Simulation summary

Na2Te (#225)
functional: PBE+D3(BJ)
electron effective mass: 0.21 m_e

Cd2HgSeTe2 (#119)
functional: DFT-r2SCAN
electron effective mass: 0.04 m_e

BeCdSSe (#156)
functional: DFT-PBEsol
electron effective mass: 0.15 m_e

ordered ZnS0.5Te0.5 (#115), +1.2% (001) biaxial strain
functional: TASK
electron effective mass: 0.23 m_e

NaI (#225), pressure: 0.5 GPa
functional: DFT-PBE
electron effective mass: 0.27 m_e

Ga2AlN3 (#156)
functional: DFT-PBE
electron effective mass: 0.21 m_e

B1 BaTe, +1% (110) biaxial strain
functional: DFT (LDA)
remark: doubtful
electron effective mass: 0.34 m_e

GaBPSb (P3m1), +3% biaxial strain in the (0001) plane
functional: DFT-PBEsol
electron effective mass: 0.28 m_e